Calculated properties

r2SCAN+rVV10 run on free-standing HfO2 slab (parent phase: monoclinic P21/c, orientation: (001), cation layers: 6), 2×1 cell, bare, doped with 1 Y for Hf and 1 interstitial H per 53 Å² cell, dopants in the second cation layer (remark: not checked against measurements; includes a move of the H to the surface) finished: mean CN_eff(Y) = 6.5, average Y bond length = 2.245 Å, average Bader effective charge of Y = 2.24 e, nearest Y–H separation = 4.22 Å, change in bond vectors far from the dopant atoms (mean) = 0.01 Å